Calculated properties

At the r2SCAN level, Ti8Si2C3N (space group Cm) (+3% shear strain between [001] and [010]) shows a N(E) within ~0.4 eV of E$_{F}$ of 0.442 states/eV per atom, an E$_{strain}$ of 5.375 meV/atom and a shearing stress of 4.593 GPa.

According to LDA, RuIr$_{3}$O$_{8}$ (space group No. 148) has a N(E) within ~0.4 eV of E$_{F}$ of 0.614 states/eV per atom.

At the optB86b-vdW level, PdCo2PtGe2 (space group Amm2) (at 4.5 GPa) shows a N(E) within ~0.4 eV of E$_{F}$ of 0.736 states/eV per atom and a maximum local spin moment of 1.106 Bohr magnetons.

According to HSE06, Zr3Fe2Ni (space group I4/mmm) has a N(E) within ~0.4 eV of E$_{F}$ of 0.600 states/eV per atom, a spin polarization ratio near the Fermi energy of -8.78 % and a maximum local spin moment of 2.762 Bohr magnetons.

According to r2SCAN, Ti$_{2}$MoNbO$_{8}$ (space group No. 21) (remark: doubtful: the average over energy may be far from the value at the Fermi level itself, and can even change the other way) has a N(E) within ~0.4 eV of E$_{F}$ of 0.229 states/eV per atom.

According to r2SCAN, Sn$_{3}$Ag$_{3}$Y$_{3}$SrBa$_{2}$ (space group No. 44) has a N(E) within ~0.4 eV of E$_{F}$ of 0.529 states/eV per atom.

According to HSEsol+SOC, InNiSr (space group No. 62) has a N(E) within ~0.4 eV of E$_{F}$ of 0.495 states/eV per atom.

According to PBEsol, MnAu (space group Pm-3m) (remark: doubtful: the cell's symmetry or starting geometry may have kept it from a lower structure) has a N(E) within ~0.4 eV of E$_{F}$ of 0.599 states/eV per atom, a maximum local spin moment of 3.752 Bohr magnetons, a MAE per atom (> 0 for easy axis) of 0.000 meV/atom, a magnetocrystalline anisotropy energy per unit volume (positive values favor an easy axis) of 0.000 MJ/m³ and a M$_{orb}$ for the most magnetic atomic species of -0.016 Bohr magnetons. Experimentally, MnAu (distorted CsCl type, P4/mmm) has an ordered moment of 3.5 μB (for Mn).

At the r2SCAN+SOC level, Mo$_{4}$Hf$_{3}$N$_{7}$ (space group No. 12) (at the lattice parameters of Hf$_{3}$V$_{4}$N$_{7}$) shows a N(E) within ~0.4 eV of E$_{F}$ of 0.426 states/eV per atom.

At the PBEsol level, CoRh$_{5}$ (space group No. 123) shows a N(E) within ~0.4 eV of E$_{F}$ of 1.392 states/eV per atom and a maximum local spin moment of 1.597 Bohr magnetons.

At the HISS+SOC level, La4PtSeS2 (space group Cmmm) shows a N(E) within ~0.4 eV of E$_{F}$ of 0.480 states/eV per atom.

At the PBEsol level, Sc$_{4}$CSeS$_{2}$ (space group No. 2) ((001) plane strained biaxially by -2.4%) shows a N(E) within ~0.4 eV of E$_{F}$ of 0.304 states/eV per atom, an E$_{strain}$ of 13.49 meV/atom and an average in-plane stress (tensile positive) of -5.624 GPa.